DFT results

NaCu3Hf2O6 in C2/m, #12, temperature: 300 by DFT-r2SCAN -> lattice thermal conductivity in its best direction at 300 K by the Boltzmann equation in r2SCAN 10.12 W/(m K), mean lattice thermal conductivity with one isotope of each element at 300 K by the Boltzmann equation in r2SCAN 7.01 W/(m K), share of the heat-carrying phonons' scattering that is by four-phonon collisions at 300 K by the Boltzmann equation in r2SCAN 20.7 %, free path beyond which half of the heat is carried at 300 K by the Boltzmann equation in r2SCAN 80.3 nm, lattice thermal conductivity along a at 300 K by the Boltzmann equation in r2SCAN 5.58 W/(m K), lattice thermal conductivity along b at 300 K by the Boltzmann equation in r2SCAN 5.21 W/(m K)
CuBe2BS4 in Pnma by Boltzmann equation in r²SCAN+rVV10 -> share of the lattice thermal conductivity that is tunnelling between modes at 300 K by the Boltzmann equation in r2SCAN 8.86 %, ratio of the best direction's lattice thermal conductivity to the worst's at 300 K by the Boltzmann equation in r2SCAN 1.49, lattice thermal conductivity in its worst direction at 300 K by the Boltzmann equation in r2SCAN 3.64 W/(m K), mean width of the phonons, as a share of their frequency, at 300 K by the Boltzmann equation in r2SCAN 2.29 %, mean lattice thermal conductivity in r2SCAN with dispersion forces at 300 K 4.4 W/(m K)
CsPbSb in P3m1, #156 by r²SCAN+rVV10 -> density 6.08 g/cm³, energy above competing phases 19 meV/atom, cohesive energy 2.67 eV/atom
tetraindium triselenide (In4Se3) in Pnnm, #58, temperature: 600, bands: hse06, carriers: holes, doping: 19 by phonons at Γ and the response to a field (r²SCAN) -> static permittivity, as AMSET was given it 25.8, polar phonon's effective energy 15 meV
Ac2Sn2O7 in Fd-3m, #227 by DFT-r2SCAN -> electron mass in the lightest direction 0.31 mₑ, electron mass in the heaviest direction 0.31 mₑ, electrons' distance to the next band at their edge 2.69 eV, electrons' least distance to the next band, among the states near their edge 2.55 eV, distance from the electrons' edge to the other spin's 0.00 eV, hole mass in the lightest direction 2.18 mₑ
PdTe2Cl6 in P-1, #2 by r²SCAN+rVV10 -> net moment 0.00 μB/atom
TeSeO4 in P42/m by r²SCAN+rVV10 -> calculated band gap 3.90 eV
Ga13O6Se9 in C2 by DFT-r2SCAN -> energy of formation -1.13 eV/atom
Cs7TlBaPb7O12 in R3, #146, temperature: 300 by Boltzmann equation in PET-MAD, on a structure that the potential relaxed and DFT didn't -> share of the lattice thermal conductivity that is tunnelling between modes at 300 K by the Boltzmann equation in a learned potential 25.10 %, share of the heat-carrying phonons' scattering that is by four-phonon collisions at 300 K by the Boltzmann equation in a learned potential 8.0 %, free path beyond which half of the heat is carried at 300 K by the Boltzmann equation in a learned potential 25.7 nm, lattice thermal conductivity along a at 300 K by the Boltzmann equation in a learned potential 0.81 W/(m K), lattice thermal conductivity along b at 300 K by the Boltzmann equation in a learned potential 0.81 W/(m K), lattice thermal conductivity along c at 300 K by the Boltzmann equation in a learned potential 0.79 W/(m K)
HgB2Se2 in P-3m1 by r²SCANh -> energy of formation -0.17 eV/atom
LaIn14As in P4/mmm, #123 by r²SCAN+rVV10 -> volume 26.2 Å³/atom
Ta3Tc in P4/mmm by DFT-r2SCAN -> shear modulus 106 GPa, Young's modulus 276 GPa
MgZr2B4C in R-3m, #166 by DFT-r2SCAN -> energy of formation -0.64 eV/atom
Rb3Au3Zn4 in P2_1/m, #11, (10-1) facet by DFT-r2SCAN -> work function 2.94 eV
In3SnO6 in Ia-3 by r²SCAN+rVV10 -> width of the clear window above the lowest plasmon 3.03 eV, width of the hyperbolic range of photon energy 0.00 eV, chroma C* 25, lightness L* 14, redness a* 15, yellowness b* -20
ZnHf2S4 in P-4m2, #115 by DFT-r2SCAN -> mean ε2 of the transitions between bands from 800 to 2500 nm 15.2, mean absorption of a small sphere in water from 700 to 1350 nm 20.1 μm² per μm³, mean absorption of a small sphere in water from 400 to 700 nm 9.8 μm² per μm³
Mn3Nb6O11 in P-3m1, #164 by r²SCAN+U -> energy of formation -2.46 eV/atom
ZnGeN2 in I-42d, temperature: 300 by DFT-HSE06 -> lattice thermal conductivity along c at 300 K by the Boltzmann equation in HSE06 70.51 W/(m K)
KCdWTe2Cl3 in R3, #146 by r²SCAN+rVV10 -> volume 27.4 Å³/atom
LiIn2 in Immm by r²SCAN, from the optical spectrum -> plasma energy of the free electrons 7.19 eV
W2Si3O12 in P213 by DFT-r2SCAN -> volume 14.7 Å³/atom
Ti4NbCN4 in P6_3/mmc, #194 by DFT-r2SCAN -> spread of the superconducting gap over the Fermi surface in r2SCAN 38 %, coherence length without defects in r2SCAN 46 nm, London penetration depth without defects in r2SCAN 66 nm, product of λ and the phonons' mean square energy in r2SCAN 1221 meV², logarithmic mean energy of the phonons that couple in r2SCAN 36.2 meV
rutile-type zirconium dioxide, (100) facet by DFT-r2SCAN -> surface energy 1.33 J/m2; vs experiment: ZrO2 (phase not stated): mean surface energy 0.6 J/m²
ScGa2 in Cmcm, #63, (011) facet by r²SCAN+rVV10 -> surface energy 1.28 J/m2
La2ZrSe5 in Pnma, #62, (211) facet by r²SCAN+rVV10 -> surface energy 0.81 J/m2
HoYRu2B4 in Pmn2_1, #31 by linear response in r²SCAN -> electron-phonon coupling λ 1.17
RhPtSb in Pnma, #62 by r²SCAN+rVV10 -> energy of formation -0.31 eV/atom
BaSr2V2O8 in R-3m, #166 by r²SCAN, of the electrons alone, at long wavelengths -> birefringence 0.002, refractive index 1.916
Cd3ZnTe4 in I-42m, #121 by PBEsol, with the gap widened to HSE06's -> electronic permittivity with the gap widened to HSE06's 7.3, static permittivity with the gap widened to HSE06's 9.8
La2CuFeO6 in R-3, #148 by r²SCAN+U -> largest atomic moment 3.75 μB, magnetisation 0.30 T, lead of parallel spins over the best other order 115 meV per magnetic atom
wolframite indium tantalate in P2/c, #13 by G0W0 from r²SCAN -> calculated excess of the least direct gap over the band gap by G0W0, before the exciton 0.21 eV
CsGa3F9 in P6/mmm, #191 by DFT-r2SCAN -> calculated band gap 0.00 eV